DFT results

crystal; symmetry; system; functional; result; experiment
PdO2 (palladium dioxide); R-3m; -; r²SCAN; average volume per atom 14.0 Å³/atom; -
Nb2Si3As; P4mm; -; r²SCAN; "calculated density 6.03 g/cc; ΔE vs. competing phases 58 meV per atom; atomization energy per atom 5.48 eV atom⁻¹; electronic density of states at the Fermi level N(EF) 0.24 per eV per atom"; -
LiBaF3; Pm-3m; -; HSE; "calculated smallest direct gap 8.73 eV; calculated density 5.23 g/cc; ΔE vs. competing phases 18 meV per atom"; band gap 9.8 eV, density 5.2 g/cm³
CdAl2SiP4; I-42m; -; r²SCAN; average volume per atom 20.9 Å³/atom; -
tin antimonide (Sn5Sb6); R-3m; -; phonons alone in PBEsol, at 300 K; electron MFP at 300 K 9.2 nm; -
Mg6Cd2SeS7; P3m1; -; HSE; calculated electronic band gap 2.46 eV; -
YGdH2O2; P-4m2; -; r²SCAN; ΔHf -2.45 eV atom⁻¹; -
potassium barium osmium oxide (K2BaOs4O12); R-3; -; r2SCAN+rVV10; ΔHf -1.55 eV atom⁻¹; -
B2 MnV; -; treated as non-magnetic; r²SCAN; "calculated density 7.57 g/cc; atomization energy per atom 4.10 eV atom⁻¹; electronic density of states at the Fermi level N(EF) 0.24 per eV per atom"; -
calcite lutetium borate(10-14) slab; R-3c; -; r²SCAN; ionisation energy 6.53 eV; -
Pb12Bi2Se15; R-3m; -; r2SCAN+rVV10; average volume per atom 28.9 Å³/atom; -
CaV2O6; C2/m; -; r²SCAN; "shear modulus of elasticity 43 GPa; E 106 GPa"; -
BaRu2Ge2; I4/mmm; -; GGA-PBEsol; "shear modulus of elasticity 51 GPa; E 123 GPa"; -
Bi2MgSrLi5Sb; R3m; temperature: 600, bands: hse06, carriers: electrons, doping: 19; phonons at Γ and the response to a field (r2SCAN+rVV10); "static dielectric constant used in AMSET 20.1; effective polar phonon energy 25 meV"; -
Mg-Rh-In compound MgRhIn; I4mm; -; r²SCAN; "largest local moment 0.34 μB; magnetisation μ0M 0.08 T; magnitude of the spin polarization at the Fermi level 14 %; energy by which FM order is favored over the best competing order 9 meV per magnetic atom"; -
FeCoNi2; Pmmn; -; r²SCAN; "largest local moment 2.97 μB; magnetisation μ0M 1.56 T; magnitude of the spin polarization at the Fermi level 41 %; energy by which FM order is favored over the best competing order 86 meV per magnetic atom"; -